Computed values

lanthanum selenide LaSe₂ in Immm, (1 0 0)-oriented surface, film 6.4 angstroms in thickness
functional: DFT (LDA)
workfunction: 4.4 eV

Ti2TaSi6 in C222, (001) surface, 13.1 Å film
functional: HSE03
workfunction: 3.9 eV

silver aluminum telluride Ag₂AlTe₃ in Cc, (0 1 0)-oriented surface, film 19.9 angstroms in thickness
functional: DFT (LDA)
workfunction: 5.5 eV

Pt2B in Pnnm, (010) surface, 11.2 Å film
functional: DFT (PBEsol)
workfunction: 5.2 eV

Y₂Ni₂Sn intermetallic, (010) film, thickness of about 11 Å, with substitution of the outermost Ni by Pt
functional: hybrid DFT (HSE06)
workfunction: 3.9 eV

Au5Ag2 in C2/c, (001) surface, 11.2 Å film
functional: r2SCAN+SOC
workfunction: 4.7 eV

NbW₃Mo₈ intermetallic in Cmmm, (0 1 0)-oriented surface, film 4.7 angstroms in thickness
functional: DFT (PBEsol)
workfunction: 4.1 eV

Sr₂PtIn₆ intermetallic in P-3m1, (10-10)-oriented surface, film 22.8 angstroms in thickness
functional: DFT (r2SCAN)
workfunction: 3.1 eV

Ti₄TaRu₃Cu₂ intermetallic in R3m, (11-20)-oriented surface, film 8.7 angstroms in thickness
functional: r2SCAN+rVV10
workfunction: 4.4 eV

niobium iron germanide NbFeGe in Pnma, (0 1 0)-oriented surface, film 3.8 angstroms in thickness
functional: r2SCAN+rVV10
remark: doubtful: the cells may be in different spin or electronic states, so their differences needn't come from the stated change
workfunction: 4.5 eV

SbSe₂ in P-3m1, sheet, number of layers: 2
functional: rev-vdW-DF2
workfunction: 5.6 eV

silver zinc fluoride Ag₂ZnF₅ in Cmcm, (0 1 0)-oriented surface, film 10.8 angstroms in thickness
functional: DFT (r2SCAN)
workfunction: 7.4 eV

Zr2FeIn in P4/mmm, (110) surface, 11.1 Å film
functional: hybrid DFT (HSE06)
remark: doubtful
workfunction: 4.0 eV

Pd5Cu4 in I4/mmm, (101) surface, 13.4 Å film
functional: SOGGA
workfunction: 4.9 eV

Ta4GaB in P4/mcc, (101) surface, 9.6 Å film
functional: HSE12
workfunction: 3.8 eV

CaMgAuIn intermetallic, (110) film, approximately 12 Å thick, indexed in the ordered unit cell, with Al on the outermost In sites
functional: DFT (r2SCAN)
workfunction: 3.9 eV

Zr₂Rh₂Au intermetallic in P4/mbm, (1 0 0)-oriented surface, film 3.7 angstroms in thickness
functional: rev-vdW-DF2
workfunction: 4.3 eV

Al₂CuPd₂Y₃Mg (0 1 0) surface in Amm2, film 6.2 angstroms in thickness
functional: DFT (PBEsol)
workfunction: 3.0 eV

lanthanum aluminum germanide LaAlGe₂ in Cmcm, (0 0 1)-oriented surface, film 7.1 angstroms in thickness
functional: DFT (PBEsol)
workfunction: 3.6 eV

Ag₄CuIn intermetallic in P4/mmm, (1 1 0)-oriented surface, film 8.4 angstroms in thickness
functional: hybrid DFT (HSE06)
workfunction: 4.2 eV

NiTeS₂ (11-20) surface in R-3m, film 5.1 angstroms in thickness
functional: DFT (PBEsol)
workfunction: 5.0 eV

Ba2NiZn in R3m, (11-20) surface, 4.3 Å film
functional: WC
workfunction: 1.1 eV

PtZn3 in Pmmn, (100) surface, 8.7 Å film
functional: DFT (PBEsol)
workfunction: 4.8 eV

La₂RhSn₄ intermetallic in Amm2, (0 1 0)-oriented surface, film 11.5 angstroms in thickness
functional: DFT (r2SCAN)
remark: doubtful: the cell's symmetry or starting geometry may have kept it from a lower structure
workfunction: 3.7 eV

nickel zinc germanide Ni₄Zn₃Ge in I4/mmm, (1 0 0)-oriented surface, film 9.6 angstroms in thickness
functional: DFT (PBEsol)
workfunction: 4.8 eV

gold indium antimonide Au₃In₅Sb in Imm2, (0 1 0)-oriented surface, film 13.9 angstroms in thickness
functional: DFT (r2SCAN)
workfunction: 4.3 eV

scandium cobalt zinc germanide ScCo₂ZnGe₂ in P-3m1, (11-20)-oriented surface, film 5.9 angstroms in thickness
functional: DFT (r2SCAN)
workfunction: 4.5 eV

yttrium iridium silicide Y₂IrSi₂, (100) film, approximately 13 Å thick, indexed in the ordered unit cell, with Sc on the outermost Y sites
functional: DFT (r2SCAN)
workfunction: 3.9 eV

gold chromium telluride AuCrTe₂ in R-3m, (10-10)-oriented surface, film 10.3 angstroms in thickness
functional: DFT (PBEsol)
workfunction: 4.8 eV

Ag₃Cu intermetallic in P4/nmm, (1 0 0)-oriented surface, film 5.7 angstroms in thickness
functional: hybrid DFT (HSE06)
workfunction: 4.1 eV

IrCo₂Al intermetallic in P4/mmm, (1 1 0)-oriented surface, film 3.7 angstroms in thickness
functional: hybrid DFT (HSE06)
workfunction: 4.4 eV

TiAg₂ intermetallic in P6/mmm, (10-11)-oriented surface, film 11.1 angstroms in thickness
functional: DFT (PBEsol)
workfunction: 4.4 eV